- amorphous SiO2 with a surface OH density of 4.1 nm⁻², etch step (*O)2Si(OH)2 + H2O(g) → (*O)Si(OH)3 + *OH (H2O breaking the Si-O back bond; once the site has reacted with 1 H2O), initial coordination shell of the reacting Si: 4 O at 1.62, 1.63, 1.63 and 1.64 Å, scissile bond 1.63 Å, supercell area 1.45 nm²: HSE06-D3(BJ)//r2SCAN+rVV10 with a CCSD(T) cluster correction (remark: not checked against measurements; one patch of a glass that a learned potential made; one site of one small amorphous model; the surface is metastable, as it has a lower form) energy change on adsorption of the intact reactant (negative if bound) -0.72 eV, reaction energy ΔEr (product relative to isolated reactants) -0.38 eV
- biaxially strained (+3.0%) clean Si(001)-(2×1), reaction SiH4(g) → SiH3* + H* (dissociative adsorption) at the two atoms of one dimer (bare Si and bare Si), A = 2.51 nm² per surface cell: HSE06-D3(BJ)//r2SCAN+rVV10 (remark: not checked against measurements) energy of adsorption before reaction, with negative values for bound states -0.47 eV, ΔE_rxn from the separated reactants to the product -2.38 eV